First-principles data

## PbTiSbO6 (P-31c)
r2SCAN meta-GGA results
shortest Ti–O bond length: 1.97 Å
shortest Sb–O bond length: 1.98 Å
shortest Pb–O bond length: 2.38 Å

## tetragonal Mo4Al (#87)
r2SCAN meta-GGA results
shortest Mo–Mo distance: 2.64 Å
shortest Mo–Al bond length: 2.77 Å